Simulation summary

When Zr at the bcc Mo Σ11 (113)[1-10] symmetric tilt boundary (substituting on the most open Mo site, one solute atom per 0.99 nm²) is calculated with DFT-r2SCAN (remark: this method missed its lab check), the impurity segregation energy with respect to the substitutional position in bulk Mo (negative = attractive) is -1.62 eV.